Formula	Space group	Theory	Average DOS within approximately ±0.4 eV of the Fermi level [states/eV per atom]	Spin polarization ratio near the Fermi energy [%]	Maximum atom-resolved spin moment [μ_B]
TaNbCo3Al3	P4mm	r2SCAN	0.610	-8.71	1.394